Calculated properties

At the r2SCAN meta-GGA level, Ru3Co (space group Immm, #71) (constrained to the Fe3Co lattice) shows a magnetization M of 0.71 μB per atom.
According to DFT (PBEsol), CeCoAs2 (space group P4/nmm, #129) (remark: doubtful: the average over energy may be far from the value at the Fermi level itself, and can even change the other way) has a mean density of states in a window of roughly ±0.2 eV centred on E_F of 1.063 states/eV per atom.
At the HSE06 hybrid DFT level, Ag3NO3Se (space group R3c, #161) (+1% uniaxial strain parallel to [1-100]) shows a calculated lowest direct band-gap energy E_dir of 1.982 eV.
At the r2SCAN meta-GGA level, Hf3ZrO8 (space group I-42m, #121) (+1% equibiaxial strain in (001)) (remark: without LO-TO splitting) shows a maximum zone-center phonon frequency (no LO-TO splitting) of 700 cm-1.
At the HSE06 hybrid DFT level, Rb2NaCoH6 (space group P-3m1, #164) (shear strain of +3.6% between the [0001] and [1-100] directions) shows an average nearest-neighbour interatomic distance of 1.882 Å, a shortest Rb–X distance (X in the first shell) of 2.804 Å and a longest Rb bond length in the first coordination shell of 3.016 Å.
According to PET-OMAD-S (machine-learned potential), Cd2SnHg3Te6 (space group Cm, #8) has a bulk modulus B_0 of 49 GPa.
According to r2SCAN meta-GGA, CsS3 (space group P-1) has an E_f of -0.69 eV/atom.
According to DD-r2SCANH, Rb2FeF5 (space group P4/mmm) (+3% uniaxial strain along [001]) has a calculated bandgap energy of 9.24 eV.
According to OFR2, Cu7Au (space group P-6m2, #187) (remark: doubtful: it includes the strain energy of another functional's geometry) has an E_f of 0.01 eV/atom.
At the DFT-LDA level, Sb3GaPAs3 (space group Cm) (remark: doubtful: it includes the strain energy of another functional's geometry) shows an E_f of 0.12 eV/atom.
According to LAK, Ti2Hf2O7 (space group C2/m, #12) (constrained to the Lu2Hf2O7 lattice) has a largest on-site spin moment of 0.927 μB.
According to PBEsol+DMFT, Ti4WC4N (space group R-3m, #166) has a calculated bandgap energy of 0.00 eV.